DFT results

| compound | symmetry | case | method | remark | result |
|---|---|---|---|---|---|
| BaMgIn3 | - | (100)-oriented film, thickness ≈ 7 Å, Tl substituted for the outermost In | DFT (PBEsol) | - | mean nearest-neighbor separation 3.080 angstrom; distance between the outermost atomic planes 5.798 angstrom; distance from a substituted site to the nearest host atom in the film 2.905 angstrom |
| TaCuZn2 (110) | No. 99 | 4.0 Å thin film | DFT (r2SCAN) | - | mean nearest-neighbor separation 2.560 angstrom; film thickness measured between the outermost atomic centers 2.694 angstrom; minimum nearest-neighbour distance 2.497 angstrom |
| MgNi2Ga | - | (110)-oriented film, thickness ≈ 8 Å, Sn substituted for the outermost Ga | DFT (PBEsol) | - | mean nearest-neighbor separation 2.475 angstrom; distance between the outermost atomic planes 7.156 angstrom; distance from a substituted site to the nearest host atom in the film 2.539 angstrom |
| VRu4Ge3 (100) | No. 139 | 4.2 Å thin film | DFT (r2SCAN) | - | mean nearest-neighbor separation 2.461 angstrom; film thickness measured between the outermost atomic centers 2.749 angstrom; minimum nearest-neighbour distance 2.371 angstrom |
| Ru2Ir2Co (11-20) | No. 160 | 9.3 Å thin film | DFT (PBEsol) | - | mean nearest-neighbor separation 2.529 angstrom; film thickness measured between the outermost atomic centers 7.822 angstrom; minimum nearest-neighbour distance 2.386 angstrom |
| RuPdP | F-43m | (110) surface, 9.8 Å film | DFT (r2SCAN) | - | mean nearest-neighbor separation 2.368 angstrom; film thickness measured between the outermost atomic centers 7.927 angstrom; minimum nearest-neighbour distance 2.309 angstrom |
| TaPtCuZn (110) | No. 216 | 13.0 Å thin film | DFT (r2SCAN) | - | mean nearest-neighbor separation 2.567 angstrom; film thickness measured between the outermost atomic centers 12.01 angstrom; minimum nearest-neighbour distance 2.480 angstrom |
| Cs2SrZn2S4 (010) | No. 12 | 8.1 Å thin film | hybrid DFT (HSE06) | - | mean nearest-neighbor separation 2.580 angstrom; film thickness measured between the outermost atomic centers 6.478 angstrom; minimum nearest-neighbour distance 2.156 angstrom |
| MgCd2SSe2 | Cmc21 | (010) surface, 3.6 Å film | hybrid DFT (HSE06) | - | mean nearest-neighbor separation 2.450 angstrom; film thickness measured between the outermost atomic centers 1.979 angstrom; minimum nearest-neighbour distance 2.363 angstrom |
| MnFeHfSi2 | I-4m2 | (100) surface, 5.5 Å film | DFT (PBEsol) | - | mean nearest-neighbor separation 2.361 angstrom; film thickness measured between the outermost atomic centers 4.059 angstrom; minimum nearest-neighbour distance 2.202 angstrom |
| LiNbIrAl (110) | No. 216 | 4.3 Å thin film | DFT (r2SCAN) | - | mean nearest-neighbor separation 2.514 angstrom; film thickness measured between the outermost atomic centers 3.048 angstrom; minimum nearest-neighbour distance 2.401 angstrom |
| Hf3BSe3 | P21/m | (010) surface, 3.6 Å film | DFT (r2SCAN) | - | mean nearest-neighbor separation 2.360 angstrom; film thickness measured between the outermost atomic centers 3.397 angstrom; minimum nearest-neighbour distance 2.150 angstrom |
| TaW2Mo8 | C2/m | (110) surface, 8.3 Å film | DFT (r2SCAN) | - | mean nearest-neighbor separation 2.580 angstrom; film thickness measured between the outermost atomic centers 7.407 angstrom; minimum nearest-neighbour distance 2.448 angstrom |
| La8PdSn2 | - | (001)-oriented film, thickness t ≈ 13 Å (ordered-cell indices), Ce substitution at the outermost La sites | DFT (PBEsol) | - | mean nearest-neighbor separation 3.089 angstrom; distance between the outermost atomic planes 11.50 angstrom; distance from a substituted site to the nearest host atom in the film 2.735 angstrom |
| Mn3Rh | - | (111)-oriented film, thickness ≈ 8 Å, Ir substituted for the outermost Mn | DFT (PBEsol) | - | mean nearest-neighbor separation 2.433 angstrom; distance between the outermost atomic planes 6.314 angstrom; distance from a substituted site to the nearest host atom in the film 2.512 angstrom |
| ordered InP0.25As0.75 (11-20) | No. 166 | 7.9 Å thin film | DFT (r2SCAN) | - | mean nearest-neighbor separation 2.669 angstrom; film thickness measured between the outermost atomic centers 6.276 angstrom; minimum nearest-neighbour distance 2.612 angstrom |
| Pt2NiCu3 | I41/amd | (001) surface, 11.0 Å film | DFT (r2SCAN) | - | mean nearest-neighbor separation 2.555 angstrom; film thickness measured between the outermost atomic centers 9.073 angstrom; minimum nearest-neighbour distance 2.533 angstrom |
| RuIr2Co | - | (100)-oriented film, thickness ≈ 8 Å, indexed as {110} in the underlying tetragonal cell, Pt substituted for the outermost Ru | DFT (PBEsol) | doubtful | mean nearest-neighbor separation 2.567 angstrom; distance between the outermost atomic planes 5.616 angstrom; distance from a substituted site to the nearest host atom in the film 2.652 angstrom |
| Rh3Sn | Pm-3m | (111) surface, 4.5 Å film | DFT (r2SCAN) | - | mean nearest-neighbor separation 2.653 angstrom; film thickness measured between the outermost atomic centers 2.719 angstrom; minimum nearest-neighbour distance 2.605 angstrom |
| Ba2YS3 (010) | No. 12 | 12.6 Å thin film | DFT (r2SCAN) | - | mean nearest-neighbor separation 2.836 angstrom; film thickness measured between the outermost atomic centers 10.96 angstrom; minimum nearest-neighbour distance 2.640 angstrom |
| Ta8W (100) | No. 139 | 19.6 Å thin film | DFT (r2SCAN) | - | mean nearest-neighbor separation 2.779 angstrom; film thickness measured between the outermost atomic centers 17.78 angstrom; minimum nearest-neighbour distance 2.676 angstrom |
| V4NiGa (100) | No. 65 | 3.9 Å thin film | DFT (r2SCAN) | - | mean nearest-neighbor separation 2.390 angstrom; film thickness measured between the outermost atomic centers 2.316 angstrom; minimum nearest-neighbour distance 2.358 angstrom |
| Au5Sn2Sb2 (010) | No. 12 | 4.4 Å thin film | DFT (PBEsol) | - | mean nearest-neighbor separation 2.679 angstrom; film thickness measured between the outermost atomic centers 3.621 angstrom; minimum nearest-neighbour distance 2.623 angstrom |
| Ti5VRh6 (010) | No. 71 | 10.3 Å thin film | DFT (r2SCAN) | - | mean nearest-neighbor separation 2.536 angstrom; film thickness measured between the outermost atomic centers 9.790 angstrom; minimum nearest-neighbour distance 2.462 angstrom |